First-principles data

[optB88-vdW on rev-vdW-DF2 geometries] bare Pt(111), ordered monolayer of the carboxylic acid C7HF5O2 (R-COOH → RCOO* + ½ H2, R = pentafluorophenyl) (remark: this kind of calculation missed its lab check): surface density that minimises the energy per adsorbed molecule (3, 3.75 and 4.28 compared) = 4.28 molecules/nm²
[LAK on r²SCAN geometries] amorphous indium zinc oxide with an atomic In:Zn ratio of 1:5, Zn atom (bonded to 4 O; 3.09 Å from the defect) at an O vacancy holding one H (charge +1; as H on metal; the missing O was bonded to 4 Zn; nearest metals Zn at 1.9 Å, Zn at 2.0 Å, Zn at 2.1 Å, Zn at 3.1 Å and Zn at 3.1 Å) (remark: such values missed their lab check; a learned potential made the glass): ⁶⁷Zn NMR quadrupolar coupling parameter C_Q = 32.0 MHz
[rev-vdW-DF2] CCCHCHCC* dissociation into CHCHCC* and C2* on the Si/Ti-terminated Ti5Si3(0001) surface (remark: not checked against measurements; the program warned about an electronic state; an adsorbed atom has sunk below the surface): ΔE_rxn (species adsorbed separately) = -2.00 eV
[r²SCAN ΔSCF on r²SCAN+rVV10 geometries] clean Ir(111) surface, C atom (in C2H4; bonded to 2 H and C, and to Ir of the surface; one of 2 alike) of the adsorbed product of the step Et* → CH2=CH2* + H* (earlier: Et is adsorbed alone), adsorbed at a surface density of 0.98 × 10¹⁴ per cm² (remark: not checked against measurements; the product may have lower forms): C 1s binding energy shift with respect to C bound to 3 H and another C in gaseous C2H6 (adsorbate-free surface's work function added) = -2.21 eV, ΔBE_initial(C 1s) vs C bonded to 3 H and C in gas-phase C2H6 (adsorbate-free surface WF added) = 1.58 eV, core-hole relaxation part of the work-function-corrected ΔEB(C 1s) w.r.t. C attached to 3 H and C in gas-phase C2H6 (adsorbate-free surface's φ added) = -3.79 eV